Crystal; Symmetry; Case; Functional; Remark; Result
AlN (aluminum nitride); F4̄3m, No. 216; titanium replacing aluminum at the intrinsic stacking fault on the (111) plane, charge q = +1, vs. the same site in the bulk on the polar fault's lower-energy side; r2SCAN (VASP); "not checked against measurements; uncertain by about 0.02 eV from the potential step across the fault"; "site energy at 0.3 Å from the fault center toward the cation face (hexagonal stacking) 0.233 eV; site energy at 2.2 Å from the fault center toward the anion face (hexagonal stacking) 0.462 eV; E_seg (cubic stacking, 2.8 Å from the fault midplane toward the cation face) 0.015 eV; segregation energy E_seg (negative if favorable) in locally cubic stacking, 4.7 Å from the fault center on the anion-face side 0.506 eV; segregation energy E_seg (negative if favorable) in locally cubic stacking, 12.3 Å from the fault center on the anion-face side 0.516 eV"
Mo (molybdenum); Im3̄m, No. 229; platinum impurity atom on the (110) facet, one Pt solute per 8.1 Å of ledge, unreconstructed vicinal (5 4 1̄) face with ledges along [11̄1] and terraces 11.5 Å across, energy zero taken as Pt embedded mid-terrace in the top layer, replacing one Mo; GGA-PBEsol; not checked against measurements; "site energy for substitution of a step-edge Mo atom -0.21 eV; site energy of the solute embedded in the lower terrace in place of a top-layer molybdenum atom at the step foot 0.54 eV; site energy of the solute adsorbed at the step, with a bulk reservoir for the extra molybdenum atom 0.08 eV; site energy as a terrace adatom (extra Mo atom referenced to the bulk) 0.52 eV"